First-principles data

Q: What does HISS give for the (010) surface of Cs2K2OsO4 in C2/m (6.4 Å film)?
A: The total magnetic moment per atom is 0.22 μ_B/atom.

Q: What does r²SCAN+rVV10 give for BaRuTeO6 in P312?
A: The total magnetic moment per atom is 0.22 μ_B/atom.

Task: estimate the r2SCAN result for rhombohedral Mn2Fe4Ni(0001) in R-3m (d_slab = 13.9 Å).
Answer: total magnetic moment per atom 2.55 μ_B/atom

Q: What does HISS give for a 2D slab of monoclinic CrPd2O6 in C2/m (N = 3 layers)?
A: The total magnetic moment per atom is 0.22 μ_B/atom.

Task: estimate the r2SCAN result for Co2Pd3 in R-3m.
Answer: total magnetic moment per atom 0.99 μ_B/atom

Task: estimate the optB88-vdW result for hexagonal Ce6CoSn2 in P-62m (remark: doubtful).
Answer: total magnetic moment per atom 0.11 μ_B/atom

Q: What does PBEsol give for orthorhombic SmOF (samarium oxyfluoride) in Pnma?
A: The total magnetic moment per atom is 1.67 μ_B/atom.

Q: What does rev-vdW-DF2 give for monoclinic FePd2Ni6 in C2/m?
A: The total magnetic moment per atom is 0.81 μ_B/atom.

Q: What does PBEsol give for hexagonal Zr6MnBi2 in P-62m?
A: The total magnetic moment per atom is 0.11 μ_B/atom.

Q: What does r²SCAN+rVV10 give for the (100) surface of ScFeC2 in P4/nmm (8.3 Å film)?
A: The total magnetic moment per atom is 0.52 μ_B/atom.

Q: What does r²SCAN+rVV10 give for MnCuSn2S6 in Pm?
A: The total magnetic moment per atom is 0.45 μ_B/atom.

Task: estimate the r2SCAN result for monoclinic KNaRu2O6(001) in C2/c (d_slab = 3.4 Å) (remark: not the ground state).
Answer: total magnetic moment per atom 0.20 μ_B/atom

Q: What does BEEF-vdW give for the (110) surface of Ta2Nb2CrN5 in I4mm (8.6 Å film) (remark: not the ground state)?
A: The total magnetic moment per atom is 0.27 μ_B/atom.

Task: estimate the r²SCAN+rVV10 result for cubic MnRh2Ga in Fm-3m.
Answer: total magnetic moment per atom 1.09 μ_B/atom

Q: What does HSE06 give for a sheet of MoTlOCl4 in C2 (1 layer)?
A: The total magnetic moment per atom is 0.14 μ_B/atom.

Task: estimate the HSE06 result for the (110) surface of Mn4FePtNi4 in P4mm (8.2 Å film).
Answer: total magnetic moment per atom 2.32 μ_B/atom